DFT-PBEsol run on hexagonal IrRu5 (space group P-6m2), uniaxial strain ε = +0.8% along [1-100] finished: volume per atom = 13.5 A^3/atom
DFT-PBE run on monoclinic Sc2GeSiO7 (space group Cm) (remark: doubtful) finished: m_h* (harmonic average over directions) = 3.040 m0
DFT-PBEsol run on trigonal PbSi2Ge3 (space group P3m1), biaxially strained by +0.75% in the (0001) plane finished: average DOS within approximately ±0.2 eV of the Fermi level = 0.144 states/eV per atom
DFT-PBEsol run on tetragonal CuAuCl2 (space group P4/mmm), lattice parameters set to AgCuCl2 values (remark: doubtful) finished: average DOS within approximately ±0.2 eV of the Fermi level = 0.228 states/eV per atom
DFT (LDA) run on monoclinic Cr2FeSe4 (space group C2/m), +3% biaxial (010) strain at constant perpendicular cell length finished: average DOS within approximately ±0.2 eV of the Fermi level = 1.007 states/eV per atom, elastic strain energy = 23.82 meV atom⁻¹, mean in-plane normal stress in the tension-positive convention = 7.649 GPa
revPBE run on NaTiNCl (space group R3m) finished: net magnetic moment μ = 0.25 μB/atom
DFT-PBE run on orthorhombic Hf3ZrO8 (space group C222) finished: bulk modulus B_0 = 182 GPa
DFT-PBEsol run on orthorhombic OsNa2Cl3Br3 (space group Fmm2) finished: density = 3.930 g/cc, average nearest-neighbor distance = 2.509 angstrom, lattice parameter along the a axis = 9.762 angstrom, unit-cell parameter b = 9.777 angstrom, lattice constant c = 10.31 angstrom, average distance from the Na site to its 12 nearest neighbors = 3.517 angstrom